Task: estimate the DFT-LDA result for a 2D sheet of monoclinic Sb6S4Te5 (space group Cm) (1 ML) (remark: doubtful).
Answer: IP 5.3 eV

Task: estimate the MS2 result for the (10-10) surface of MgCd2Se3 (space group P-3m1) (10.3 Å film).
Answer: IP 5.1 eV

Task: estimate the HSE06+D3(BJ) result for a sheet of Cu2HfSe3 (space group P21/m) (2 layers).
Answer: IP 5.4 eV

Task: estimate the GGA-PBEsol result for a (110) slab of monoclinic thallium lead selenide (Tl2Pb2Se3) (space group C2/m) (12.4 Å thick film).
Answer: IP 4.5 eV

Task: estimate the r²SCAN result for a (110) slab of tetragonal lanthanum platinum arsenide (LaPtAs) (space group I4_1md) (8.9 Å thick film).
Answer: IP 3.7 eV

Q: What does GGA-PBEsol give for a (100) slab of tetragonal magnesium silver gallium sulfide (Mg2AgGaS4) (space group I-42m) (14.2 Å thick film)?
A: The IP is 6.3 eV.

Q: What does TM give for a neutral Po-site vacancy in a sheet of RhPoBr (36-site supercell) (remark: doubtful)?
A: The IP is 4.8 eV.

Task: estimate the GGA-PBEsol result for the (010) surface of LiCdInSe3 (space group Cm) (6.3 Å film).
Answer: IP 5.7 eV